Computed values

Crystal & Case & Method & Remark & Result \\
\hline
OH-terminated amorphous HfO2 (6.7 OH nm⁻²) & reaction SiMe3(NEt2) → SiMe3* + NEt2* (with one of the surface's OH pulled off it and onto the Si, so that the unit has no bond to the surface; SiMe3(NEt2) = (diethylamino)trimethylsilane), supercell area of 1.19 nm² & r²SCAN+rVV10 & one patch of a glass that a learned potential made & Si-O distance at the transition state (a bond that the reaction forms) 1.76 Å; N-Hf distance at the transition state (a bond that the reaction forms) 2.29 Å; Si-N distance at the transition state (a bond that the reaction breaks) 2.47 Å; lower bound on the transition state's imaginary frequency 108 cm-1 \\
W(110), with half a layer of O in threefold hollows (2×1) & reaction [C4H9S]* + MoCl5 → Cl* + [C4H9S]MoCl4 at a full inhibitor layer of butanethiol (bound by BuSH → C4H9S* + ½ H2; 5.3 per nm²), 1.70 nm² cell & rev-vdW-DF2//r²SCAN+rVV10 & not checked against measurements; a higher saddle may lie on the way; an inhibitor lifts off the surface, over an unknown barrier; from a constrained structure, not a true saddle & transition-state energy (relative to the separated reactants) 0.56 eV \\
methylated amorphous SiO2 with 2.8 Si-CH3/nm² and 1.4 OH/nm² (model of SiOCH) & tricarbonyl(trimethylenemethane)ruthenium adsorbed on a full inhibitor layer of (tert-butyl)(dimethylamino)dimethylsilane (bound by SiMe2(tBu)(NMe2) + H* → SiC6H15* + C2H7N; 0.7 per nm²), supercell area of 1.45 nm² & r²SCAN+rVV10 & not checked against measurements; one patch of a glass that a learned potential made; the slab may have a lower form & molecular adsorption energy (negative if bound) -0.58 eV \\
bare TiN(100) & reaction [C8H17S]* + Mo(CO)6 → [C8H17S]Mo(CO)5* + CO at a full inhibitor layer of 1-octanethiol (bound by OctSH → C8H17S* + ½ H2; 5.6 per nm²), less one molecule per cell,, 1.78 nm² cell & optB88-vdW//r²SCAN+rVV10 & not checked against measurements; from a constrained structure, not a true saddle; the reference layer relaxed to a lower form & transition-state energy (relative to the separated reactants) 2.71 eV \\